First-principles data

Pd2AgGa8 in C2/m / r²SCAN / permittivity at 633 nm (ε1) -18 / permittivity at 633 nm (ε2) 31
In₄Sn₃ in No. 166 / r²SCAN / permittivity at 633 nm (ε1) -38 / permittivity at 633 nm (ε2) 20
Fe2Pd3Pt in Cmmm / r²SCAN / permittivity at 633 nm (ε1) -7.0 / permittivity at 633 nm (ε2) 26
SrCaAgSi3 in Fmmm / r²SCAN / permittivity at 633 nm (ε1) 12 / permittivity at 633 nm (ε2) 12
SrNiRuGa₂ in No. 119 / r²SCAN / permittivity at 633 nm (ε1) -4.4 / permittivity at 633 nm (ε2) 15
YMo₆Se₈ in No. 148 / r²SCAN / permittivity at 633 nm (ε1) 20 / permittivity at 633 nm (ε2) 11
Nb₄GaC₂S in No. 187 / r²SCAN / permittivity at 633 nm (ε1) -1.4 / permittivity at 633 nm (ε2) 15
CeMg2Rh3 in P-3m1 / r²SCAN / permittivity at 633 nm (ε1) 0.05 / permittivity at 633 nm (ε2) 25